Calculated properties

| Formula | Space group | Case | Theory | Remark | Result | expt. |
|---|---|---|---|---|---|---|
| Hf4Si3Ge | P2/m | - | PBEsol | - | density of states N(E) averaged over approximately EF ± 0.2 eV 0.451 states/eV per atom | - |
| face-centered cubic nickel | - | - | revPBE | - | density of states N(E) averaged over approximately EF ± 0.2 eV 1.731 states/eV per atom; mean Fermi speed 2.717 10⁵ m/s; spin polarization near EF -79.78 %; G_Hill 88.59 GPa; Hill-averaged Young's modulus 228.7 GPa; single-crystal elastic constant C11 256.2 GPa | shear modulus 73 GPa (approximate, depends on sample preparation), Young's modulus 207 GPa, C11 248.1 GPa (fcc, 298 K) |
| Li2Cd2NP | R3m | - | r2SCAN+rVV10 | - | density of states N(E) averaged over approximately EF ± 0.2 eV 0.034 states/eV per atom | - |
| Al₄CuRh | I422 | uniaxial [001] strain of -1% | BLYP | doubtful: the k-mesh, or the interpolation on it, may be too coarse | density of states N(E) averaged over approximately EF ± 0.2 eV 0.376 states/eV per atom | - |
| NbTeSe | - | sheet | PBEsol | - | density of states N(E) averaged over approximately EF ± 0.2 eV 0.723 states/eV per atom | - |
| NiCoGeSi | Pmmm | at a pressure of 3 GPa | PBE | - | density of states N(E) averaged over approximately EF ± 0.2 eV 0.574 states/eV per atom; mean Fermi speed 4.639 10⁵ m/s | - |
| Sn₂Cu | Amm2 | at a pressure of 1.5 GPa | PBE | - | density of states N(E) averaged over approximately EF ± 0.2 eV 0.424 states/eV per atom | - |
| CuCaOTe | Pmmm | - | PBE | - | density of states N(E) averaged over approximately EF ± 0.2 eV 0.455 states/eV per atom; mean Fermi speed 3.787 10⁵ m/s | - |
| SnTe2 | P63mc | - | LDA | - | density of states N(E) averaged over approximately EF ± 0.2 eV 0.555 states/eV per atom | - |
| ordered Sn₀.₃Ge₀.₇ | R3m | - | LDA | - | density of states N(E) averaged over approximately EF ± 0.2 eV 0.126 states/eV per atom | - |
| W₃Ge₂Si₄ | Fmm2 | - | LDA | doubtful | density of states N(E) averaged over approximately EF ± 0.2 eV 0.126 states/eV per atom | - |
| CoBiS₃ | P4mm | - | r²SCAN | - | density of states N(E) averaged over approximately EF ± 0.2 eV 0.761 states/eV per atom | - |